monoclinic indium metaphosphate [Cc], free holes
functional: HSE06 with spin–orbit coupling
remark: The holes are so heavy that they may hop rather than move in bands, which the calculation assumes
highest power factor normalised by the relaxation time at 300 K: 5.3 ×10¹⁰ W/(m K² s)
highest power factor normalised by the relaxation time at 600 K: 6.1 ×10¹⁰ W/(m K² s)
highest power factor normalised by the relaxation time at 900 K: 6.2 ×10¹⁰ W/(m K² s)

Ni3O4 [Cmmm], at 300 K
functional: r2SCAN+U
phonon thermal conductivity: 24 W m-1 K-1
kL (no isotope scattering): 25 W m-1 K-1
lattice thermal conductivity at a grain size of 100 nm: 13 W m-1 K-1
lattice thermal diffusivity: 7.8 mm²/s
isochoric volumetric heat capacity: 3.06 MJ/(m³ K)
specific-heat-weighted anharmonic phonon linewidth in percent of frequency: 1.1

B6As [R-3m], at 600 K
functional: DFT-r2SCAN
phonon thermal conductivity: 47 W m-1 K-1
kL (no isotope scattering): 49 W m-1 K-1
lattice thermal conductivity at a grain size of 100 nm: 20 W m-1 K-1
lattice thermal diffusivity: 13 mm²/s
isochoric volumetric heat capacity: 3.62 MJ/(m³ K)
specific-heat-weighted anharmonic phonon linewidth in percent of frequency: 0.55

tetragonal FrSr2Ta3O10 [P4/mmm]
functional: DFT-r2SCAN
remark: has imaginary modes
most negative phonon frequency: -166 cm⁻¹
max. phonon frequency: 969 cm⁻¹